Simulation summary

transition-state theory on r²SCAN+rVV10 run on amorphous HfO2 with 6.7 OH per nm², tricarbonyl(cycloheptatriene)molybdenum adsorbed, 1.19 nm² cell (remark: not checked against measurements; one patch of a glass that a learned potential made) finished: Arrhenius activation energy for molecular desorption (250 °C) = 1.10 eV, log10(A_des / s⁻¹) for molecular desorption at 250 °C = 18.4, log10 k_des (k_des in s⁻¹) for desorption of the intact molecule at 150 °C = 5.2, log10 k_des (k_des in s⁻¹) for desorption of the intact molecule at 250 °C = 7.7, log10 k_des (k_des in s⁻¹) for desorption of the intact molecule at 350 °C = 9.4, log10 k_des (k_des in s⁻¹) for desorption of the intact molecule at 450 °C = 10.6
transition-state theory on r²SCAN+rVV10 run on clean W(110) surface, tetrakis(dimethylamido)hafnium adsorbed on a full inhibitor layer of (dimethylamino)dimethyl(3,3,3-trifluoropropyl)silane (bound by SiMe2(C2H4CF3)(NMe2) → SiC6H13NF3* + CH3*; 1.3 per nm²), less one molecule per cell,, in-plane cell area 1.48 nm² (remark: not checked against measurements; with estimated vibrations) finished: Arrhenius activation energy for molecular desorption (250 °C) = 3.02 eV, log10(A_des / s⁻¹) for molecular desorption at 250 °C = 23.7, log10 k_des (k_des in s⁻¹) for desorption of the intact molecule at 150 °C = -12.3, log10 k_des (k_des in s⁻¹) for desorption of the intact molecule at 250 °C = -5.4, log10 k_des (k_des in s⁻¹) for desorption of the intact molecule at 350 °C = -0.7
transition-state theory on rev-vdW-DF2//r²SCAN+rVV10 run on clean Cu(111) surface, HfCl4 adsorbed on a full inhibitor layer of 1,3-diisopropylimidazol-2-ylidene (bound by IiPr → IiPr*; 1.3 per nm²), less one molecule per cell,, in-plane cell area 1.48 nm² (remark: not checked against measurements; with estimated vibrations) finished: Arrhenius activation energy for molecular desorption (250 °C) = 1.05 eV, log10 k_des (k_des in s⁻¹) for desorption of the intact molecule at 150 °C = 4.4, log10 k_des (k_des in s⁻¹) for desorption of the intact molecule at 250 °C = 6.8, log10 k_des (k_des in s⁻¹) for desorption of the intact molecule at 350 °C = 8.4
transition-state theory on rev-vdW-DF2//r²SCAN+rVV10 run on clean Ru(0001) surface, tris(acetylacetonato)ruthenium adsorbed on a full inhibitor layer of bis(dimethylamino)dimethylsilane (bound by SiMe2(NMe2)2 → SiC6H17N2* + ½ H2; 1.9 per nm²), less one molecule per cell,, in-plane cell area 1.57 nm² (remark: not checked against measurements; it binds more strongly between the inhibitors; rates may be too high at low temperature; with estimated vibrations) finished: Arrhenius activation energy for molecular desorption (250 °C) = 1.07 eV, log10 k_des (k_des in s⁻¹) for desorption of the intact molecule at 150 °C = 6.8, log10 k_des (k_des in s⁻¹) for desorption of the intact molecule at 250 °C = 9.2, log10 k_des (k_des in s⁻¹) for desorption of the intact molecule at 350 °C = 10.9
transition-state theory on r²SCAN+rVV10 run on a-SiO2 slab with 4.1 surface OH per nm², tricarbonyl(trimethylenemethane)ruthenium adsorbed on a full inhibitor layer of 1,3-diisopropylimidazol-2-ylidene (bound by IiPr + H* → C9H17N2*; 0.7 per nm²), in-plane cell area 1.45 nm² (remark: not checked against measurements; one patch of a glass that a learned potential made; the slab has a lower form; with estimated vibrations) finished: Arrhenius activation energy for molecular desorption (250 °C) = 0.56 eV, log10(A_des / s⁻¹) for molecular desorption at 250 °C = 17.6, log10 k_des (k_des in s⁻¹) for desorption of the intact molecule at 150 °C = 10.8, log10 k_des (k_des in s⁻¹) for desorption of the intact molecule at 250 °C = 12.1, log10 k_des (k_des in s⁻¹) for desorption of the intact molecule at 350 °C = 13.0
transition-state theory on optB88-vdW//r²SCAN+rVV10 run on TiN (100), bare, tricarbonyl(trimethylenemethane)ruthenium adsorbed on a full inhibitor layer of phenylphosphonic acid (bound by PhPO3H2 → PC6H6O3* + ½ H2; 4.5 per nm²), less one molecule per cell,, in-plane cell area 1.78 nm² (remark: not checked against measurements; with estimated vibrations) finished: Arrhenius activation energy for molecular desorption (250 °C) = 0.62 eV, log10 k_des (k_des in s⁻¹) for desorption of the intact molecule at 150 °C = 10.1, log10 k_des (k_des in s⁻¹) for desorption of the intact molecule at 250 °C = 11.5, log10 k_des (k_des in s⁻¹) for desorption of the intact molecule at 350 °C = 12.5
transition-state theory on r²SCAN+rVV10 run on Mo(110) with a (2×1) overlayer of 0.5 ML O in threefold hollow sites, tetrakis(dimethylamido)hafnium adsorbed on a full inhibitor layer of aniline (bound by aniline → C6H6N* + ½ H2; 3.9 per nm²), in-plane cell area 1.82 nm² (remark: not checked against measurements; with estimated vibrations) finished: Arrhenius activation energy for molecular desorption (250 °C) = 0.70 eV, log10(A_des / s⁻¹) for molecular desorption at 250 °C = 19.1, log10 k_des (k_des in s⁻¹) for desorption of the intact molecule at 150 °C = 10.8, log10 k_des (k_des in s⁻¹) for desorption of the intact molecule at 250 °C = 12.4